Calculated properties

r2SCAN+rVV10//rev-vdW-DF2 run on NiCp2 adsorbed on Ni/Si-terminated NiSi(111) precovered with 7.8 Ni per nm², 1.54 nm² of surface per periodic cell (remark: the same calculation in rev-vdW-DF2 missed its lab check on clean surfaces; an adsorbate's ring lies on the surface, and has nearly left its metal) finished: adsorption energy E_ads (negative = bound) = -3.37 eV
rev-vdW-DF2//r2SCAN+rVV10 run on RuO4 adsorbed on bare wurtzite ZnO(10-10), coverage 0.75 per nm², intact (remark: not checked against measurements; the gap nearly closes, so it's sensitive to the cell and method) finished: adsorption energy (negative if bound) = -0.99 eV
optB88-vdW//rev-vdW-DF2 run on Mo(N(CH3)2)4 adsorbed on Si-terminated tetragonal MoSi2(112) precovered with 4.8 H per nm², 1.65 nm² cell (remark: the same calculation in rev-vdW-DF2 missed its lab check on clean surfaces) finished: adsorption energy E_ads (negative = bound) = -3.21 eV
optB88-vdW//rev-vdW-DF2 run on H2 adsorbed on Al-terminated Al3Ti(110) precovered with 6.4 I per nm², 1.4 nm² cell (remark: the same calculation in rev-vdW-DF2 missed its lab check on clean surfaces; the layer has a lower arrangement that the search missed) finished: adsorption energy E_ads (negative = bound) = -0.07 eV, ΔE_ads relative to the clean surface (positive = weaker adsorption) = -0.01 eV
HSE06-D3//r2SCAN+rVV10 run on OH adsorbed on GaN(10-10) with one NH2 on each top Ga and one H on each top N, 1.01 intact molecules per nm² (remark: not checked against measurements; at best metastable, as a reacted form is lower in r2SCAN+rVV10) finished: adsorption energy (negative if bound) = -0.67 eV
rev-vdW-DF2 run on CH3 adsorbed on Al-terminated γ-TiAl(110) precovered with 17.5 Al per nm², 1.37 nm² of surface per periodic cell (remark: this method missed its lab check on clean surfaces) finished: adsorption energy E_ads (negative = bound) = -2.17 eV, ΔE_ads relative to the clean surface (positive = weaker adsorption) = -0.30 eV
RPBE//rev-vdW-DF2 run on SiH3Cl adsorbed on Si-terminated PtSi(011) (axes b < a < c) precovered with 6.3 Cl per nm², 1.58 nm² cell (remark: the same calculation in rev-vdW-DF2 missed its lab check on clean surfaces) finished: adsorption energy E_ads (negative = bound) = 0.27 eV, ΔE_ads relative to the clean surface (positive = weaker adsorption) = 0.08 eV
RPBE//rev-vdW-DF2 run on NH3 adsorbed on Mo(110) precovered with 1.7 acac per nm², 1.75 nm² cell, acac: acetylacetonate (remark: the same calculation in rev-vdW-DF2 missed its lab check on clean surfaces; the search may have missed a lower arrangement of the layer) finished: adsorption energy E_ads (negative = bound) = -0.37 eV